Simulation summary

| Formula | Symmetry | Case | Method | Substitution energy E_sub [eV] |
|---|---|---|---|---|
| GeSi7 | P-4m2 | B substituting for Si (site 4 of 4), under -3% of biaxial strain in the (001) plane, 1 in 28 | PET-MAD-S 1.6 (machine-learned potential) | 0.34 |
| ordered Cd₀.₅Zn₀.₅Te | R3m | Sb replacing Te (next to 3 Cd and 1 Zn), substitution level 1/14 | PET-MAD-S 1.6 (machine-learned potential) | 1.45 |